Computed values

Within r²SCAN on r²SCAN+rVV10 geometries, a C atom (bonded to H, 2 C and Pt; one of 3 alike) of intact adsorbed Pt(MeCp)Me3 on hydroxyl-covered monoclinic ZrO2(-111) with a bridging OH density of 4.5 × 10¹⁴ cm⁻² (coverage 0.75 per nm²) is found to have a ground-state partial charge on C from Bader analysis of -0.15 e, a Bader charge of C with the core hole (hole charge included) of -1.23 e, an increase in the adsorbate's Bader electron population with the core hole (an overestimate of the charge transfer) of 0.08 and a spread of the C 1s initial-state shifts across like atoms (highest minus lowest) of 0.28 eV.
Within r²SCAN+rVV10, the etch step (*Si)2(*SiH)Si(NH2) + HBr(g) → (*Si)2SiBr(NH2) + *SiH2 (HBr breaking the Si-Si dimer bond) on silicon (100)-(2×1) surface whose dimers each carry one NH2 and one H, with NH2 always on the same side of the row (1.18 nm² cell) (remark: not checked against measurements; a proton is already shared or passed in the adsorbed state) is found to have an E_ads = E(surface + reactant) − E(surface) − E(reactant) of -1.07 eV.
Within HSE06 hybrid DFT, the complex formed by an O self-interstitial and La on the Al site in α-aluminum(III) oxide (space group R-3c, No. 167) (charge +1, spin 1/2, about C1 symmetry, nucleus: O with 1 O at 1.32 Å, 1 Al at 1.78 Å and 1 La at 2.56 Å, part of the defect and with the most spin) is found to have a p-orbital spin population in the atom's PAW sphere of 0.438 electrons.
Within BEEF-vdW + harmonic transition-state theory on rescaled rev-vdW-DF2 geometries and vibrations, inward diffusion of Cl at the Cu(111) surface (2.0 Cl atoms/nm², from its most stable site on the surface to that 2.15 to 4.3 Å deep) (remark: not checked against measurements; a whole plane shifted sideways, so it may depend on the slab's size; the saddle leads to a state with a displaced host atom) is found to have a base-10 logarithm of the rate constant in s⁻¹ at 200 °C of -35.6, a base-10 logarithm of the rate constant in s⁻¹ at 300 °C of -27.3 and a base-10 logarithm of the rate constant in s⁻¹ at 400 °C of -21.4.
Within r2SCAN meta-GGA, Se on S's site next to interstitial H in 2H-MoS2 (space group P63/mmc) (2H polytype, at the measured lattice, charge 0, C1 symmetry, local vibrational mode: the highest of 3, mainly a stretch of S-H) (remark: the harmonic and anharmonic values are both rough; the neighbours' giving way would lower it by roughly 3%) is found to have a v = 0 → 1 transition wavenumber in this mode's one-dimensional anharmonic potential of 1825 cm⁻¹, an anharmonic wavenumber of the first overtone of 3351 cm⁻¹, a ν_anh(0→1) with D replacing H of 1362 cm⁻¹, a hydrogen-to-deuterium ratio of anharmonic vibrational wavenumbers of 1.340 and an anharmonic frequency shift relative to the harmonic value of -12.2 %.
Within DFT (PBEsol), the band of the O-H stretch of hydrogen-bonded OH bonded to Si (the lower in wavenumber of 2 such; 2 modes per cell) at the reacting site after the step O-H* + Si(nPr)(OMe)3 → O-Si(OMe)3* + C3H8 on amorphous SiO2 slab bearing 4.1 OH per square nanometer of surface (1.5 nm² cell) (remark: not checked against measurements; one small patch, and a learned potential made the glass; the product may have lower forms; rough, from few k-points) is found to have an integrated IR absorption intensity per cell, summed over both in-plane polarisations of 4800 km/mol.
gaseous CrCp(CO)(NO) (name: carbonyl(cyclopentadienyl)(nitrosyl)chromium) was studied in binary-encounter-Bethe (BEB) theory on G0W0 levels//ωB97X-D3(BJ) (remark: not checked against measurements; spin-contaminated), where its k_ion (Maxwellian electrons, k_BT = 2 eV) equals 9.5e-16 m³/s, its k_ion (Maxwellian electrons, k_BT = 3 eV) equals 5.8e-15 m³/s, its k_ion (Maxwellian electrons, k_BT = 5 eV) equals 3.1e-14 m³/s and its k_ion (Maxwellian electrons, k_BT = 10 eV) equals 1.5e-13 m³/s.
gaseous MoF5Cl (name: chloropentafluoromolybdenum) was studied in binary-encounter-Bethe (BEB) theory on G0W0 levels//ωB97X-D3(BJ) (remark: not checked against measurements), where its total ionisation cross section σ_ion for 15 eV electrons equals 0.305 Å², its total ionisation cross section σ_ion for 20 eV electrons equals 2.24 Å², its total ionisation cross section σ_ion for 30 eV electrons equals 6.25 Å², its total ionisation cross section σ_ion for 50 eV electrons equals 10.4 Å², its total ionisation cross section σ_ion for 70 eV electrons equals 12.0 Å² and its total ionisation cross section σ_ion for 100 eV electrons equals 12.7 Å².
Within r²SCAN on HSE06 geometries, the complex formed by F on the O site and Al on the Ti site in rutile titanium(IV) oxide (charge -1, spin 1/2, about C1 symmetry, nucleus: Al with 5 O at 1.87 to 1.95 Å and 1 F at 1.91 Å, part of the defect, 3.48 Å from the atom with the most spin) is found to have a ²⁷Al nuclear quadrupole coupling constant (NQCC) of -4.50 MHz and a N↑ − N↓ in the atom's Voronoi cell of 0.000 electrons.
Within harmonic transition-state theory on optB88-vdW//rev-vdW-DF2, the dissociation of adsorbed SiH2I2 into adsorbed SiH2I and adsorbed I on the Si-terminated (011) surface of PtSi (b < a < c setting) precovered with 15.8 Si per nm² (1.58 nm² cell) (remark: the same calculation in rev-vdW-DF2 missed its lab check on clean surfaces' barriers; the search may have missed a lower arrangement of the layer) is found to have a log₁₀ of the forward rate constant k_f (s⁻¹) at 200 °C of 9.1, a log₁₀ of the forward rate constant k_f (s⁻¹) at 300 °C of 9.6, a log₁₀ of the forward rate constant k_f (s⁻¹) at 400 °C of 10.0 and a base-10 logarithm of the reactive sticking coefficient at 300 °C of -1.1.
Within r²SCAN on r²SCAN+rVV10 geometries, the reaction Ge-O + CH3OH → Ge-OCH3 + H-O of one molecule with one Ge-O bond in GeO2 in the amorphous state (at one 1.77 Å bond picked for a low transition state, with the attacked Ge bonded to 4 O, and the leaving O to 2 Ge at an angle of 124° to the bond) (remark: barely checked against measurements; a learned potential made the glass; probably about 0.2 eV too low, to judge by coupled cluster on molecules) is found to have a reaction barrier measured from the free molecule and the empty glass of 0.09 eV.
Within r2SCAN meta-GGA, an In atom (neighbours O at 2.04, 2.05 and 2.31 Å; H at 2.13 Å; nearest metal Zn at 2.97 Å; 2.1 Å from the defect) with the most spin in its sphere at an O vacancy holding one H (charge 0; as H on metal; the missing O was bonded to 1 In, 1 Ga and 1 Zn; nearest metals Ga at 2.0 Å, In at 2.1 Å, Zn at 2.5 Å, Zn at 3.3 Å and Zn at 3.7 Å) in In-Ga-Zn oxide (amorphous, 5:1:6 metal atomic ratio) (remark: not checked against measurements; a learned potential made the glass; it may ionize in a larger cell; this method's Ga and In couplings were 30 to 70% too small in two measured radicals; the isotropic part lacks core polarization; this form is never the stable one in HSE06) is found to have an isotropic hyperfine parameter a for In-115 of 5104 MHz, a smallest-magnitude principal value of the ¹¹⁵In hyperfine tensor of 5004 MHz, a principal ¹¹⁵In hyperfine coupling constant of intermediate magnitude of 5011 MHz and a largest-magnitude principal value of the ¹¹⁵In hyperfine tensor of 5297 MHz.